First-principles data

We ran rev-vdW-DF2 on the reaction AlH3(N(CH3)3)* → AlH3* + N(CH3)3* on Al/Ni-terminated NiAl(110) precovered with 22.4 Ni per nm² (supercell area of 0.94 nm²) (remark: this method missed its lab check on clean surfaces' barriers; the barrier may be far too high, as the path may not begin at the reactant's lowest pose; only an estimate, as no saddle converged; the clean surface's value is doubtful) and found that its coverage-induced shift of the transition-state energy from its clean-surface value, both relative to the gas phase is -0.96 eV.
When bond scission in SiH3Cl* giving SiH2Cl* + H* on Si-terminated tetragonal MoSi2(112) after adsorption of an additional 16.9 Si atoms nm⁻² (supercell area of 1.24 nm²) is calculated with harmonic transition-state theory on optB88-vdW//rev-vdW-DF2 (remark: the same calculation in rev-vdW-DF2 missed its lab check on clean surfaces' barriers; the surface itself rearranges; the layer rearranges into a lower form than its reference; the layer has a lower arrangement that the search missed; counts from the reactant's rearranged layer), the log10(k_f/s⁻¹) at 200 °C is 8.7, the log10(k_f/s⁻¹) at 300 °C is 9.3, the log10(k_f/s⁻¹) at 400 °C is 9.6 and the base-10 logarithm of the per-site reverse rate constant in s⁻¹ at 300 °C and unit coverages is -1.2.
When the reaction Ir(MeCp)(cod)* → Ir(cyclo[CCH2CH2CHCHCH2CH2CH])(MeCp)* + H* on Ir(111) (cod: 1,5-cyclooctadiene) is calculated with r²SCAN+rVV10//rev-vdW-DF2 (remark: the same calculation in rev-vdW-DF2 missed its lab check; no saddle was found on the path), the top of the proposed energy profile, referenced to the adsorbed reactant is 0.13 eV and the apparent activation energy along the proposed path, relative to the reactant in the gas phase is -1.52 eV.
We ran ωB97X-D3(BJ) on the gas-phase abstraction SiH2Cl2 + SiCl3 → SiH2Cl + SiCl4 and found that its internuclear separation of the reacting Si–Cl bond in the first reactant is 2.04 angstrom, its Mayer bond index for the Si-Cl bond that reacts in the first reactant is 1.18 and its net charge on the Si atom in reactant 1 by Hirshfeld partitioning is 0.35 e.
When the H–Al complex (H_i–Al_Si) in beta-Si3N4 (net charge -1, electron spin 1/2, roughly Cs local symmetry) is calculated with r²SCAN on HSE06 geometries (remark: this charge is never the stable one), the combined contribution of all aluminum atoms to the net spin magnetisation is 0.00 electrons, the combined contribution of all hydrogen atoms to the net spin magnetisation is 0.78 electrons, the combined contribution of all nitrogen atoms to the net spin magnetisation is 0.22 electrons and the combined contribution of all silicon atoms to the net spin magnetisation is 0.00 electrons.
When the vacancy–vacancy complex (VO–VMg) in MgO in Fm-3m (charge +1, spin 1/2, about C4v symmetry, nucleus: Mg with 6 O at 2.00 to 2.24 Å, 2.24 Å from the atom with the most spin) is calculated with DFT-HSE06 (remark: the isotropic part lacks core polarization), the ²⁵Mg principal hyperfine coupling constant of smallest magnitude is 3.94 MHz, the ²⁵Mg HFC principal component A_ii (middle in magnitude) is 6.41 MHz and the largest-magnitude ²⁵Mg A-tensor eigenvalue is 6.41 MHz.
We ran rev-vdW-DF2//r²SCAN+rVV10 on the reaction Si-H* + HfCpCl3 → Si-Cl* + HfH(C5H5)Cl2 (HfCpCl3 = trichloro(cyclopentadienyl)hafnium) on Si(100)-(2×1) with H-Si-Si-H surface dimers (one H per dimer atom) (surface cell area 1.18 nm²) (remark: r2SCAN+rVV10 missed its lab check on barriers) and found that its transition-state energy relative to the adsorbed state is 1.14 eV and its transition-state level, with the zero of energy at the separated reactants is 0.68 eV.
We ran rev-vdW-DF2 on a layer of adsorbed SiF on Si-terminated HfSi(210) (lattice parameters b < c < a) (supercell area of 1.07 nm²) (remark: not checked against measurements; lies above a mixture of thinner and denser layers in rev-vdW-DF2) and found that its mean energy of formation per adspecies at a surface density of 1.9 nm⁻², relative to HF(g), SiH4(g) and H2(g) is -1.44 eV and its mean energy of formation per adspecies at a surface density of 5.6 nm⁻², relative to HF(g), SiH4(g) and H2(g) is -1.46 eV.